DFT results

At the DFT (r2SCAN) level, SnIn3GeSbAs2 (#160) shows a magnetization M of 0.0 μ_B/atom.

At the r²SCAN+rVV10 level, V2SiSe5 (#2) shows a mass density of 5.13 g/cm3, a decomposition energy ΔE_d (compound minus competing phases) of 107 meV per atom, a crystal binding energy relative to isolated atoms of 4.24 eV/atom and a DOS at E_F of 0.24 per eV per atom.

According to DFT (r2SCAN), PtZnBaTe3 (#62) has a computed min. direct gap of 1.38 eV.

At the r²SCAN+rVV10 level, CrAlCoBSe6 (#143) shows a mass density of 5.11 g/cm3, a decomposition energy ΔE_d (compound minus competing phases) of 68 meV per atom, a crystal binding energy relative to isolated atoms of 4.06 eV/atom and a DOS at E_F of 0.19 per eV per atom.

According to DFT (r2SCAN), WTaCaC (#38) has a formation energy per atom of -0.2 eV/atom.

At the r²SCAN+rVV10 level, Sn5Te4 (P3m1) shows a magnetization M of 0.0 μ_B/atom.

According to DFT (r2SCAN), ReIn6O12 (#148) has a volume per atom of 12 Å³/atom.

At the r²SCAN+rVV10 level, GaY2P3 (#156) shows a decomposition energy ΔE_d (compound minus competing phases) of 33 meV per atom and a DOS at E_F of 0.07 per eV per atom.

At the DFT (r2SCAN) level, the (001) surface of ordered Cu2Te0.5Se2.5 (#59) shows a specific surface energy of 0.2 J/m^2.

According to DFT (r2SCAN), IrRh4Zr (#123) has a bulk elastic modulus of 255 GPa.

According to DFT (r2SCAN), Cu3RuSi3 (#146) has a magnetization M of 0.0 μ_B/atom.

According to DFT (r2SCAN), Pt5Ni2Fe9 (#123) has a formation energy per atom of -0.2 eV/atom.

At the DFT (r2SCAN) level, Sc6Si (Pbcm) (remark: the magnetic order is undecided) shows a maximum local magnetic moment of 0.44 μ_B, a J_s of 0.22 T, a Fermi-level spin polarization magnitude of 10 % and an energy by which FM order is favored over the best competing order of -1 meV per magnetic atom.

At the r²SCAN+U level, MnNiMgO4 (#51) shows a formation energy per atom of -2.0 eV/atom.

At the DFT (r2SCAN) level, ZrSi2N4 (Cc) shows a mass density of 3.96 g/cm3, a decomposition energy ΔE_d (compound minus competing phases) of 95 meV per atom and a crystal binding energy relative to isolated atoms of 6.24 eV/atom.

According to DFT (r2SCAN), CuBa5C2O2 (#12) (remark: the magnetic order is undecided) has a maximum local magnetic moment of 0.03 μ_B, a J_s of 0.00 T and a Fermi-level spin polarization magnitude of 0.00 %.